We ran DD-r2SCAN on a substitutional Mg impurity at the Hf site neighboring a vacancy on the O sublattice in m-HfO₂ (4-coordinate O site, mean O–Hf bond length 2.20 Å, spin-only moments 1 μB (charge -1) and 0 μB (charge -2), charge -1 in a higher-lying local minimum) (remark: the host also self-traps holes; such values missed their lab check) and found that its emission linewidth at 0 K for hole capture by the -2 charge state is 0.49 eV.

When an O atom (neighbours Zn at 1.97 Å (which has 4 O), Zn at 2.00 Å (3 O), Zn at 2.06 Å (4 O), Zn at 2.16 Å (4 O); 1.76 Å from the defect) at an O vacancy holding one H (charge -1; as H on metal; the missing O was bonded to 1 Ga and 3 Zn; nearest metals Ga at 1.7 Å, Zn at 1.8 Å, Zn at 2.3 Å, Zn at 2.6 Å and Zn at 3.1 Å) in amorphous oxide of Ga and Zn in the atomic ratio 1:5 is calculated with HSE06 ΔSCF on r2SCAN geometries (remark: not checked against measurements; a learned potential made the glass; it may ionize in a larger cell; metals trap two of the electrons, and in HSE06 such forms are almost never as stable as charge +1; without the cell's charged background, about 0.2 eV higher per unit of positive charge), the O 1s binding energy relative to the average for oxygen in the defect-free film is -0.93 eV.

We ran r2SCAN on HSE06 geometries on a N antisite on the B site neighboring a H interstitial defect in h-BN [P6₃/mmc] (at the measured lattice, charge 0, spin 1/2, about Cs symmetry, nucleus: B with 3 N at 1.42 to 1.46 Å, 2.92 Å from the atom with the most spin, mean of 2 alike) and found that its CQ(¹¹B) is 3.78 MHz and its atomic spin population (Voronoi partitioning) is 0.005 electrons.

We ran r2SCAN-D4/SMD//B3LYP-D4 on the aqueous cleavage of the In-O bond of In(OH)2(H2O)-OIn(OH)2(H2O) (a cluster model of In2O3) by F⁻ (3 further explicit waters, etchant at 1 mol/L, a path on which the metal first binds the new group) (remark: this method missed its lab check; includes the metal's uptake of water; the metal may hold too few waters; forms with a further bridge, which can be much lower, were left out) and found that its free energy of the pre-reaction complex with respect to the isolated reactants at 25 °C is -52.4 kJ mol⁻¹, its G(TS1) − G(separated reactants) for In–F formation at 25 °C is -23.6 kJ mol⁻¹, its G(intermediate) − G(separated reactants) at 25 °C (bond intact, new non-aqua ligand on the metal) is -57.9 kJ mol⁻¹, its ΔG‡(TS2) with respect to the separated reactants for In–O bond scission at 25 °C is -22.8 kJ mol⁻¹ and its Gibbs free energy change from the separated reactants to the product complex at 25 °C is -31.7 kJ mol⁻¹.

We ran DFT-HSE06 on interstitial O near the interface of amorphous Al2O3 on amorphous SiO2 (0.1 Å into the amorphous SiO2 from interface 2, bonded to 1 Al + 1 O at charge +1, bonded to 3 Al at charge -2) (remark: one site in one model; this method missed its lab check) and found that its isotropic 17O hyperfine splitting constant of the atom bearing the most spin density, in the -1 charge state is -41.2 MHz.

We ran DFT-HSE06 on a substitutional O impurity at the N site neighboring a vacancy on the Ga sublattice in wurtzite GaN (total magnetization (μB): 2 for q = 0, 1 for q = -1) (remark: the spin is unsure; the carrier changes its orbital on the way; such barriers missed their lab check, and real ones can be far lower) and found that its Marcus barrier height for electron trapping at the defect with charge 0 is 0.73 eV.

When a pair of Mn atoms, each substituting for Al, in RuAl [Pm3̄m] (CsCl-type, 108 sites, relaxed pair distance 4.23 Å, unrelaxed site spacing 4.22 Å, sharing 2 host nearest neighbours, antiparallel spins) is calculated with DFT-r2SCAN, the Mn site moment, m(Mn) is 3.10 μ_B.

We ran DFT-r2SCAN on an O atom (bonded to 4 In; 2.54 Å from the defect) at an O vacancy (charge +2; the missing O was bonded to 4 In; nearest metals In at 2.3 Å, In at 2.5 Å, In at 2.6 Å, In at 2.9 Å and In at 3.2 Å) in amorphous In-Ga-Zn-O (In:Ga:Zn = 3:2:1) (remark: not checked against measurements; a learned potential made the glass; without the cell's charged background, about 0.2 eV higher per unit of positive charge; with the core hole its sign may differ) and found that its initial-state O 1s core-level binding energy shift relative to the O average in the defect-free film is 0.17 eV and its change in the atom's initial-state O 1s binding energy on introducing the defect is 0.25 eV.

We ran PBEsol on rescaled r2SCAN geometries on chlorine trapped by the nitrogen vacancy in Ti₂AlN [P6₃/mmc] (Cl coordinated by 6 Ti, vacancy formation energy included, Cl from HCl releasing H₂, removed N referenced to elemental N) (remark: not checked against measurements) and found that its heat of solution without zero-point correction is 5.26 eV and its solution energy including r2SCAN zero-point energy is 5.29 eV.

When a substitutional W impurity at the Ga site in corundum-type Ga₂O₃ (charge state +3, free-carrier scattering neglected, defect concentration 1 × 10²⁰ cm⁻³, directionally averaged) is calculated with PBEsol (partly with r2SCAN force constants) + T-matrix and Boltzmann transport (remark: the same calculation in r2SCAN missed its lab check on dopants that give free carriers; the defect's scattering is probably a little low), the reduction in lattice thermal conductivity at 300 K is 25 % and the added lattice thermal resistivity Δ(1/κL) at 300 K is 22 m K/kW.

We ran r2SCAN ΔSCF on an O atom (of a hydroxyl; neighbours Zn at 2.08 Å (which has 5 O), In at 2.23 Å (6 O), In at 2.28 Å (7 O); H at 0.973 Å; 0.97 Å from the defect) at interstitial H (charge +1; as a hydroxyl; nearest metals Zn at 2.5 Å, In at 2.7 Å, Zn at 2.7 Å, In at 2.8 Å and Ga at 3.1 Å) in amorphous In-Ga-Zn-O (In:Ga:Zn = 2:3:1) (remark: a learned potential made the glass; includes a lasting rearrangement of the glass; without the cell's charged background, about 0.2 eV higher per unit of positive charge) and found that its O 1s binding energy relative to the average for oxygen in the defect-free film is 1.00 eV.

We ran DFT-r2SCAN on an O atom (neighbours Zn at 1.93 Å (which has 4 O), Zn at 1.97 Å (4 O), Zn at 1.98 Å (3 O), Zn at 2.01 Å (3 O); 1.94 Å from the defect) at an O vacancy with one H 4.2 Å away (charge -1; as H on metal; the missing O was bonded to 1 Ga and 3 Zn; the metals nearest to the vacant site are Zn at 1.4 Å, Zn at 1.4 Å, Zn at 1.6 Å, Zn at 3.4 Å and Zn at 3.4 Å) in amorphous In-Ga-Zn-O (In:Ga:Zn = 1:3:6) (remark: such values missed their lab check; a learned potential made the glass; metals trap two of the electrons, and in HSE06 such forms are almost never as stable as charge +1; the sign means little, as η is near 1) and found that its nuclear quadrupole coupling constant C_Q of ¹⁷O is -2.18 MHz and its ηQ is 0.91.